[r2SCAN meta-GGA] Li7 O6 Ta1 in No. 146: density = 4.22 g/cm³, energy above competing phases = 35 meV/atom, cohesive energy = 4.95 eV/atom
[HSE06 hybrid DFT] Br1 Cl1 in No. 2: theoretical band gap = 1.44 eV
[HSE06 hybrid DFT] O6 Si1 Sr1 Te1 in No. 149: magnetic moment = 0.00 μB per atom
[r2SCAN meta-GGA] Cu1 Ni1 Sb3 Zn3 in No. 156: bulk modulus = 82 GPa
[r2SCAN meta-GGA] Zr2MnFe3 in P63/mmc: formation energy = -0.17 eV per atom
[r²SCAN+rVV10] H3 Mn1 O3 in No. 1: formation energy = -1.43 eV per atom; vs observed: H3 Mn1 O3 (phase not stated): formation enthalpy = -212 kcal/mol (298 K)
[DFT (PBE)] spinel CoCr2O4: largest atomic moment = 2.35 μB, magnetisation = 0.48 T, lead of parallel spins over the best other order = -144 meV per magnetic atom; vs observed: saturation moment per atom = 0.0257 μB (spinel)
[r2SCAN meta-GGA] Fe9 Ge3 O16 in No. 6: density = 5.54 g/cm³, energy above competing phases = 34 meV/atom, cohesive energy = 5.12 eV/atom, states at Fermi level = 0.13 per eV per atom
[r²SCANh] Be3 Ge2 Li4 O9 in No. 185: formation energy = -2.39 eV per atom
[r2SCAN meta-GGA] B2 Cr1 O4 in No. 14: density = 3.33 g/cm³, energy above competing phases = 88 meV/atom, cohesive energy = 6.23 eV/atom
[DFT (PBE)] Ba1 Mg2 Pb2 in No. 129: density = 6.37 g/cm³, energy above competing phases = -42 meV/atom, cohesive energy = 2.54 eV/atom, states at Fermi level = 0.25 per eV per atom; vs observed: density = 6.5 g/cm³ (CaBe2Ge2 type, measured density)
[r²SCAN+rVV10] Cu1 Nb2 S4 in No. 156: magnetic moment = 0.02 μB per atom